When the point defect Pd_{Al} in wurtzite AlN in P63mc (charge +1, spin 1, about C3v symmetry, nucleus: N with 4 Al at 1.87 to 1.90 Å, 4.79 Å from the atom with the most spin, mean of 6 alike) is calculated with hybrid DFT (HSE06), the principal component of A(¹⁴N) with the smallest absolute value is 0.52 MHz, the intermediate-magnitude principal value of the ¹⁴N hyperfine tensor is 0.53 MHz, the ¹⁴N HFC tensor principal value of greatest magnitude is 2.33 MHz and the core-polarization contribution to the ¹⁴N isotropic hyperfine coupling constant is -0.54 MHz. We ran hybrid DFT (HSE06) on a C_{B}-H_{i} pair in h-BN in P63/mmc (at the measured lattice, charge +1, spin 1/2, about C3v symmetry, nucleus: N with 3 B at 1.43 to 1.46 Å, 3.23 Å from the atom with the most spin, mean of 3 alike) (remark: this charge is never the stable one) and found that its principal component of A(¹⁴N) with the smallest absolute value is -0.22 MHz, its intermediate-magnitude principal value of the ¹⁴N hyperfine tensor is -0.47 MHz, its ¹⁴N HFC tensor principal value of greatest magnitude is 4.81 MHz and its core-polarization contribution to the ¹⁴N isotropic hyperfine coupling constant is -1.80 MHz.